Formula, Space group, System, Method, Result
corundum-type Mg4Ta2O9, P-3c1, -, DFT-HSE06, BTE-calculated κ_latt in the direction of easiest heat flow at room temperature (DFT-HSE06) 7.93 W/mK
Mg3Li2Si2, R3m, -, DFT-HSE06, BTE-calculated κ_latt in the direction of easiest heat flow at room temperature (DFT-HSE06) 3.41 W/mK; HSE06 gain in phonon thermal conductivity at room temperature on removing isotope scattering 1.0 %
Ga3Os, P4_2/mnm, -, DFT-HSE06, BTE-calculated κ_latt in the direction of easiest heat flow at room temperature (DFT-HSE06) 7.58 W/mK
beta-distrontium silicate, -, temperature: 300, DFT-HSE06, "BTE-calculated κ_latt in the direction of easiest heat flow at room temperature (DFT-HSE06) 2.06 W/mK; average isotopically pure lattice thermal conductivity at room temperature (BTE, HSE06) 1.68 W/mK; 4-phonon scattering normalised by total scattering for heat-transporting modes at room temperature (phonon Boltzmann equation, HSE06 hybrid DFT) 12.1 %; phonon MFP at 50% of cumulative κ_L at room temperature from the HSE06 Boltzmann transport equation 12.9 nm; HSE06 lattice thermal conductivity in the a direction at room temperature from the phonon BTE 1.52 W/mK; BTE-calculated LTC along the b axis at room temperature using HSE06 2.06 W/mK"